Simulation summary

[r2SCAN] W₂CuDyO₈ in P1̄, (100) slab, outermost layer a half layer of CuO₂, subsurface O: perpendicular relaxation of the outermost copper atoms away from the slab's central plane = 0.27 Å
[r²SCAN with HSE06 band edges] kesterite ZnAg₂GeS₄ in I4̄, Li atom occupying a Zn lattice site: (1-/0) thermodynamic transition level above the valence band edge = 0.09 eV, (1-/0) thermodynamic transition level below the conduction band edge = 2.07 eV